Calculated properties

formula  method  remark  result
bct In(001)/wurtzite-kesterite Ag₂ZnSiS₄(010) stack  r2SCAN+rVV10  this method failed a lab check: work of separation  work of separation (WoS) 0.537 J m⁻²
P-421m BaSe3(001) on Fm-3m BaS(100)  r2SCAN+rVV10  -  work of separation (WoS) 0.377 J m⁻²; closest atomic contact across the interface 2.31 Å; interface dipole (ID) 1.40 eV
orthorhombic LaInO₃(100)/monoclinic As₂S₃(010) stack  r2SCAN+rVV10  -  work of separation (WoS) 0.662 J m⁻²; closest atomic contact across the interface 1.80 Å; interface dipole (ID) -0.241 eV
monoclinic XeF₄(100)/hexagonal CdS(101̄0) stack  r2SCAN+rVV10  -  work of separation (WoS) 0.440 J m⁻²; closest atomic contact across the interface 2.27 Å; interface dipole (ID) 0.607 eV
Fm-3m AcH2(111) on Cmcm CaAg(010)  r2SCAN+rVV10  -  work of separation (WoS) 0.831 J m⁻²; closest atomic contact across the interface 2.31 Å; ΔΦ (AcH₂ relative to CaAg) -0.251 eV
cubic GaP(110)/cubic SrTiO₃(110) stack, coincidence cell 3  r2SCAN+rVV10  -  work of separation (WoS) 0.730 J m⁻²; closest atomic contact across the interface 1.62 Å; interface dipole (ID) 0.293 eV
3C-Ag(110)/chalcopyrite CuAlTe₂(110) stack  r2SCAN+rVV10  this method failed a lab check: work of separation  work of separation (WoS) 1.00 J m⁻²
tetragonal HgCdTe₂(100) [zincblende (110)]/cubic GaN(110) stack, coincidence cell 2  r2SCAN+rVV10  -  work of separation (WoS) 0.844 J m⁻²; closest atomic contact across the interface 2.27 Å; interface dipole (ID) -0.370 eV
hexagonal ZnO(112̄0)/rhombohedral CdCN₂(112̄0) stack  r2SCAN+rVV10  -  work of separation (WoS) 0.857 J m⁻²; closest atomic contact across the interface 2.04 Å; interface dipole (ID) 1.52 eV
orthorhombic ZnAs(100)/orthorhombic TlF₃(101) stack  r2SCAN+rVV10  -  work of separation (WoS) 1.91 J m⁻²; closest atomic contact across the interface 1.80 Å; interface dipole (ID) -1.44 eV
monoclinic Zn₃Mo₂O₉(001)/orthorhombic YF₃(101) stack  r2SCAN+rVV10  -  work of separation (WoS) 0.844 J m⁻²; closest atomic contact across the interface 2.01 Å; interface dipole (ID) 0.762 eV
Fm-3m LaH2(111) on Pnma NiSi(001)  r2SCAN+rVV10  -  work of separation (WoS) 2.16 J m⁻²; closest atomic contact across the interface 1.66 Å; ΔΦ (LaH₂ relative to NiSi) -2.01 eV